Simulation summary

GGA-PBEsol gives a substitutional zinc impurity at the silver site in wurtz-stannite Ag2CdSiS4 (1 of 8 replaced) a substitution energy of 0.40 eV.
r²SCAN gives a film with its surfaces parallel to the (11-20) planes of FrZnBi (around 9 Å in thickness) an ionization potential of 3.39 eV.